{"compound": "NiSi(010) (clean surface, Pnma indexing, b = shortest axis)", "system": "surface Si atom (bonded to 4 Ni, and to O of the adsorbate; 0.1 Å above the adsorbate-free surface's top heavy atom) beside intact adsorbed W(CO)6, at a coverage of 0.89/nm²", "method": "PBEsol ΔSCF on r²SCAN+rVV10 geometries", "remark": "its lab check passed, but had no case like this; the thin slab distorts; the surface is metastable, as it has a lower form; a bond of the surface opens", "binding energy E_b of the silicon 2p3/2 level with respect to the Fermi energy after calibration to one experimental line [eV]": 99.89, "XPS chemical shift of Si 2p3/2 from the substrate component [eV]": 0.13}